With HISS+SOC, we obtain for the (0001) facet of La2O3 (lanthanum oxide) [R-3c, no. 167] (film 7.7 angstroms in thickness) an ionization potential of 4.4 eV. With HSE12s, we obtain for Rb2MgFeH6 [P-3m1, no. 164] a theoretical smallest direct gap of 4.417 eV. Calculations on Sc2Fe3Cu [P63/mmc] with DFT (PBEsol) yield a volume of 14 Å³ per atom. With DFT-LDA, we obtain for a thin (0001)-oriented layer of Ta5Mo2 (~13 Å slab cut parallel to the {111} planes of the cubic parent structure) a work function of 4.0 eV. Calculations on Au substituting for Pt in Hf5Co2Pt [Fmmm] (1 in 4) with r2SCAN meta-GGA yield a substitution energy of 1.4 eV. Calculations on the (110) surface of TiPd2In [Fm-3m] (4.5 Å film) with r2SCAN meta-GGA yield a mean distance to the nearest neighbour of 2.587 Å, a distance between the film's outermost nuclei of 2.733 Å and a shortest distance between two atoms of 2.500 Å. Calculations on the point defect Mo_Zr in ZrPd5As [P4/mmm, no. 123] (1 of 4 replaced) with MACE-MPA-0 (machine-learned potential) yield a substitution energy of 3.5 eV. Calculations on the point defect V_Rh^{×} (site 2 of 3) in Y6Rh5Pd [Cmmm, no. 65] (supercell size: 36 atoms, reference: pure elements) with HSE06 hybrid DFT (remark: doubtful: it includes the strain energy of another functional's geometry) yield a defect formation energy of 1.9 eV.